First-principles data

MgO, hafnium substitutional on magnesium, charge +1, spin 1/2, about D4h symmetry, nucleus: Mg with 6 O at 2.08 to 2.14 Å, 3.02 Å from the atom with the most spin, mean of 4 alike / HSE06 (remark: the isotropic part lacks core polarization) / ²⁵Mg A-tensor eigenvalue closest to zero 0.33 MHz / intermediate-magnitude principal value of the ²⁵Mg hyperfine tensor 0.89 MHz / largest-magnitude principal value of the ²⁵Mg hyperfine tensor 0.90 MHz